Simulation summary

Compound	Symmetry	Functional	Remark	Result
Hg5Te4Se	No. 160	r2SCAN+rVV10	only rough, in a semimetal	middle principal plasma frequency normalised by the highest 1
UMn2	Fd-3m	r2SCAN	-	middle principal plasma frequency normalised by the highest 1; solar absorptivity of a planar surface 36 %; visible light transmittance of a film 10 nm thick 16 %; plasmonic FOM (−Re ε/Im ε) at 633 nm 0.26; optical reflectance for 633 nm light 64 %; polarization-dependent reflectance difference (633 nm) 0 points
GeNbSe	No. 129	r2SCAN	-	middle principal plasma frequency normalised by the highest 1; solar absorptivity of a planar surface 58 %; visible light transmittance of a film 10 nm thick 31 %; plasmonic FOM (−Re ε/Im ε) at 633 nm 0.00; optical reflectance for 633 nm light 39 %; polarization-dependent reflectance difference (633 nm) 1 points
tantalum zinc aluminum germanide (Ta2Zn3Al14Ge)	No. 129	r2SCAN	-	middle principal plasma frequency normalised by the highest 1; solar absorptivity of a planar surface 22 %; visible light transmittance of a film 10 nm thick 13 %; plasmonic FOM (−Re ε/Im ε) at 633 nm 0.78; optical reflectance for 633 nm light 75 %; polarization-dependent reflectance difference (633 nm) 10 points
copper oxide (Cu15O8)	No. 166	r2SCAN	-	middle principal plasma frequency normalised by the highest 1; solar absorptivity of a planar surface 76 %; visible light transmittance of a film 10 nm thick 72 %; plasmonic FOM (−Re ε/Im ε) at 633 nm 0.00; optical reflectance for 633 nm light 23 %; polarization-dependent reflectance difference (633 nm) 1 points
neodymium telluride (NdTe)	No. 225	r2SCAN+rVV10	-	middle principal plasma frequency normalised by the highest 1; solar absorptivity of a planar surface 42 %; visible light transmittance of a film 10 nm thick 79 %; plasmonic FOM (−Re ε/Im ε) at 633 nm 0.66; optical reflectance for 633 nm light 39 %; polarization-dependent reflectance difference (633 nm) 0 points
CaGeSi4	P-3m1	r2SCAN	only rough, in a semimetal	middle principal plasma frequency normalised by the highest 1
intermetallic RhPdAl2	No. 225	r2SCAN	-	middle principal plasma frequency normalised by the highest 1; solar absorptivity of a planar surface 36 %; visible light transmittance of a film 10 nm thick 52 %; plasmonic FOM (−Re ε/Im ε) at 633 nm 0.65; optical reflectance for 633 nm light 54 %; polarization-dependent reflectance difference (633 nm) 0 points
La4Tl3	I4/mmm	r2SCAN	-	middle principal plasma frequency normalised by the highest 1; solar absorptivity of a planar surface 39 %; visible light transmittance of a film 10 nm thick 25 %; plasmonic FOM (−Re ε/Im ε) at 350 nm 0.49; optical reflectance for 350 nm light 51 %; polarization-dependent reflectance difference (350 nm) 0 points
tantalum nitride (Ta3N2)	No. 194	r2SCAN+rVV10	-	middle principal plasma frequency normalised by the highest 1; solar absorptivity of a planar surface 51 %; visible light transmittance of a film 10 nm thick 26 %; plasmonic FOM (−Re ε/Im ε) at 633 nm 0.00; optical reflectance for 633 nm light 52 %; polarization-dependent reflectance difference (633 nm) 15 points
intermetallic GaAl6	No. 57	r2SCAN	-	middle principal plasma frequency normalised by the highest 0.88; solar absorptivity of a planar surface 10 %; visible light transmittance of a film 10 nm thick 8 %; plasmonic FOM (−Re ε/Im ε) at 633 nm 2.21; optical reflectance for 633 nm light 90 %; polarization-dependent reflectance difference (633 nm) 4 points
Ba3La2Ge2Se4	R-3m	r2SCAN+rVV10	-	middle principal plasma frequency normalised by the highest 0.98; polarization-dependent reflectance difference (555 nm) 5 points